r2SCAN on r2SCAN+rVV10 geometries gives a surface Hf atom (bonded to 5 O, and to Cl of the adsorbate; 0.9 Å below the adsorbate-free surface's top heavy atom; Hf-O 1.93 to 2.18 Å, Hf-adsorbate Cl 2.79 Å) beside reacted Si2Cl6 (split into Cl4Si2 (on O) and 2 × Cl (on Hf)) on clean monoclinic HfO<sub>2</sub>(001) slab (surface coverage 0.95 nm⁻²) (remark: the surface is metastable, as it has a lower form; other products may be lower) a Bader charge of Hf (ground state) of 2.59 e and a Bader charge of Hf (with the core hole, counting its charge) of 2.71 e.